HSE06 hybrid DFT gives RbAgGeF6 (space group F-43m) a calculated energy band gap of 4.76 eV.

r²SCAN+rVV10 predicts that Sn2Al3Ru8Ta3(112) surface (space group P4/mmm) has a specific surface energy of 3.02 J/m^2.

DFT (PBEsol) predicts that Nb6Ra4O13(001) surface (space group I4/mmm) has a work function Φ of 1.89 eV.

G0W0 from r²SCAN (with r²SCAN's spin-orbit coupling added) predicts that Zn5In4As4Te5 (space group Cmc21) has a calculated minimum direct band gap (G0W0+SOC) of 0.95 eV and a calculated E_g,dir − E_g (G0W0+SOC) of 0.00 eV.

r2SCAN meta-GGA gives CsLa2Te3 (space group P-3m1) a crystal density of 5.45 g cm⁻³, a ΔE vs. competing phases of 11 meV per atom, an atomization energy per atom of 4.34 eV/atom and a total density of states (TDOS) at E_F of 0.36 per eV per atom.

r²SCANh gives PtCa8Ge15O40 (space group C2) a net magnetic moment μ of 0.00 Bohr magnetons per atom.

G0W0 from r²SCAN gives (H3O)Hg(HF)F3 (space group P-3m1) a calculated fundamental band gap from G₀W₀ of 4.83 eV.

r2SCAN meta-GGA gives the (103) surface of MgGaCrO4 (space group Imma) a specific surface energy of 1.86 J/m^2.